PBEsol ΔSCF on r2SCAN+rVV10 geometries gives a surface Cu atom (bonded to H and 9 Cu, and to Si of the adsorbate; level with the adsorbate-free surface's top heavy atom; one of 2 alike) beside intact adsorbed SiH2(NEt2)2 on bare Cu(111) (coverage 0.67 per nm²) (remark: its lab check passed, but had no case like this) a Cu 2p3/2 BE (vs. EF, one-point calibration to experiment) of 933.28 eV and a XPS chemical shift of Cu 2p3/2 from the substrate component of 0.47 eV.